{"formula": "CH₂CCH + O → CHCCH + OH reaction with all species adsorbed on Ir(100)", "xc": "harmonic transition-state theory on rev-vdW-DF2", "remark": "this method missed its lab check on barriers", "log10(kf/s⁻¹) at 200 °C, per site at unit coverages": 4.0, "log10(kf/s⁻¹) at 300 °C, per site at unit coverages": 5.6, "log10(kf/s⁻¹) at 400 °C, per site at unit coverages": 6.7, "log10 of the reverse rate constant in s⁻¹ at 300 °C, per site at unit coverages": 7.7}
{"formula": "the reaction Rh(EtCp)(chd)* → Rh(cyclo[C(CHCH3)CHCHCHCH])(chd)* + H* on Rh(211) precovered with 7.9 NH per nm²", "case": "1.78 nm² cell, chd: 1,3-cyclohexadiene", "xc": "harmonic transition-state theory on rev-vdW-DF2", "remark": "this method missed its lab check on clean surfaces' barriers; may be too fast, as any rise to the separated fragments isn't counted", "lg(k_fwd/s⁻¹) at 200 °C": -2.5, "lg(k_fwd/s⁻¹) at 300 °C": 0.1, "lg(k_fwd/s⁻¹) at 400 °C": 1.9, "log₁₀ of the reaction probability per gas-surface collision at 300 °C, without blocking by the layer": -9.0}